Simulation summary

PET-OMat-S (machine-learned potential) predicts that orthorhombic MoN2Ti (Amm2, No. 38) has a cell volume per atom of 9.9 Å3/atom.
PET-OMAD-S (machine-learned potential) predicts that rhombohedral Br3Cu (R-3m, No. 166) has a cell volume per atom of 25.2 Å3/atom.
AM05 gives cubic F3HNa4 (Pm-3m, No. 221) (remark: without LO-TO splitting) a maximum zone-center phonon frequency (no LO-TO splitting) of 768 cm^-1.
GGA-PBEsol predicts that Mg2La2Pd (I4/mmm) has an electronic density of states near the Fermi level (within about 0.2 eV) of 0.913 states/eV per atom.